| Formula | Space group | System | Theory | Remark | Result |
|---|---|---|---|---|---|
| aluminum nitride | P6_3mc | ordered alloy formed by replacing 1 out of every 8 N atoms with As, wurtzite, charge-neutral Al8N7As supercell, space group P3m1, (10-10)[-12-10] shear, other stress components relaxed | r²SCAN | - | strain energy (at 1.4% shear strain) 0.7 meV/atom; strain energy (at 3.5% shear strain) 4.6 meV/atom; strain energy (at 7% shear strain) 18.3 meV/atom; strain energy (at 10.5% shear strain) 40.0 meV/atom; strain energy (at 14% shear strain) 68.4 meV/atom; strain energy (at 15.8% shear strain) 84.3 meV/atom |
| non-crystalline In2O3 | - | O atom (of a hydroxyl; neighbours In at 2.09 Å (which has 5 O), In at 2.40 Å (4 O), In at 2.49 Å (6 O); H at 0.982 Å; 0.98 Å from the defect) at interstitial H (charge -1; as a hydroxyl; nearest metals In at 2.7 Å, In at 2.8 Å, In at 2.9 Å, In at 3.0 Å and In at 3.1 Å) | HSE06 on r2SCAN geometries | such values missed their lab check; a learned potential made the glass; it may ionize in a larger cell; metals trap two of the electrons, and in HSE06 such forms are almost never as stable as charge +1; the sign means little, as η is near 1 | quadrupole coupling C_Q of ¹⁷O -4.82 MHz; field-gradient asymmetry η 0.92 |
| clean Si(100)-p(2×2) surface with asymmetric dimers | - | Cl atom (bonded to Si of the surface; one of 2 alike) of reacted Cl2 (split into 2 × Cl (on Si)), at a coverage of 0.85/nm² | HSE06 ΔSCF on r2SCAN+rVV10 geometries | other products may be lower | core-level Cl 2p3/2 binding energy (from the vacuum level of the adsorbate-free surface, calibrated to one measured line) 203.91 eV |
| free-standing (100) slab of polar orthorhombic (Pca21) HfO2 with 6 cation layers | - | P ∥ c, 2 HCl(ads) per face, 25 Å² cell | r2SCAN+rVV10 | not checked against measurements | surface energy (mean of both faces, relative to the crystal and free HCl at 0 K) 0.02 J/m2; energy relative to the bulk monoclinic (P21/c) phase and free HCl at 0 K 49.6 meV per cation; energy of the crystal that it was cut from relative to the bulk monoclinic (P21/c) phase 44.8 meV per cation; energy change from the bare film (per HCl taken up, negative if favorable) -1.552 eV |
| Ge–Si oxidation by HO2⁻(aq) in SiGe modeled as the Ge(SiH3)F2-SiH3 cluster | - | multistep oxidation in 1 M etchant with 3 extra explicit solvent waters | ωB97M-V/C-PCM//B3LYP-D4 | this method missed its lab check | Gibbs energy of the reactant complex relative to the separated reactants (25 °C) 3.6 kJ/mol; Gibbs energy of the first intermediate relative to the separated reactants (adduct, 25 °C) -40.6 kJ/mol; Gibbs energy of the second transition state relative to the separated reactants (Si-O forms, Ge-Si breaks and Ge-O breaks, 25 °C) 10.8 kJ/mol; Gibbs energy of the second intermediate relative to the separated reactants (with the bond broken and nothing in its place, 25 °C) -65.0 kJ/mol; Gibbs energy of the third transition state relative to the separated reactants (Ge-O forms and O-O breaks, 25 °C) -17.3 kJ/mol; Gibbs energy of the product complex relative to the separated reactants (25 °C) -515.1 kJ/mol |
| bromellite (beryllium oxide) | - | In_{Be}, defects of charge -1 at 1 × 10²⁰ cm⁻³, no scattering by free electrons or holes | r2SCAN + T-matrix and Boltzmann transport | this method missed its lab check on dopants that give free carriers | mean phonon-defect scattering rate from the mass change alone (3 THz) 21 ns⁻¹; mean phonon-defect scattering rate from the mass change alone (4 THz) 310 ns⁻¹; mean phonon-defect scattering rate from the mass change alone (6 THz) 140 ns⁻¹; mean phonon-defect scattering rate from the mass change alone (8 THz) 58 ns⁻¹; mean phonon-defect scattering rate from the mass change alone (12 THz) 48 ns⁻¹; mean phonon-defect scattering rate from the mass change alone (16 THz) 59 ns⁻¹ |
| freestanding rutile-type TiO2 (P42/mnm) nanosheet with (001) faces and a thickness of 10 cation layers | - | (2×2) surface cell of 84 Å², 8 H2O adsorbed per side | one-shot HSE06 on r2SCAN+rVV10 orbitals and geometries | not checked against measurements; sensitive to the arrangement of H; one-shot gaps come out too wide in this compound; the k-mesh can miss a band edge | electron affinity (from the bulk band edge, mean of both faces) 2.95 eV |
| gas-phase protolysis Ir(EtCp)(chd) + HI → Ir(chd)I + EtCpH | - | EtCpH: 1-ethylcyclopentadiene, chd: 1,3-cyclohexadiene | ωB97X-D3(BJ) | - | reaction entropy at 298 K and 1 bar 53.8 J/(mol K); zero-point contribution to the reaction enthalpy 9.7 kJ/mol |
| ZrCl2Br + Cl⁻ channel of DEA to gaseous ZrCl3Br | - | - | r2SCAN-D4//ωB97X-D3(BJ) | not checked against measurements | thermochemical threshold energy at 0 K 1.37 eV |
| Ir | Fm-3m | free-standing 1.78 nm thick (111) film, 8 atomic layers, with 7.8 H atoms/nm² adsorbed in an ordered layer on the top face | r²SCAN | - | density of states at the Fermi level (per atom of the conductor) 0.851 states/(eV atom) |
| gaseous MnBr(CO)2 | - | name: bromodicarbonylmanganese | ωB97M-V without VV10//ωB97X-D3(BJ) | not checked against measurements | mean static electronic polarizability 14.0 Å³ |
| (101) face of alpha-cristobalite (SiO2) bearing 4.9 silicon-bonded CH3 groups per square nanometer | - | surface Si atom (bonded to 3 O, and to O of the adsorbate; 2.3 Å below the adsorbate-free surface's top heavy atom) beside reacted atomic O (turned into CH3O (with CH3 from the slab, on Si)), at a coverage of 0.61/nm² | r2SCAN on r2SCAN+rVV10 geometries | other products may be lower | Bader charge of Si (ground state) 3.23 e; Bader charge of Si (with the core hole, counting its charge) 3.49 e |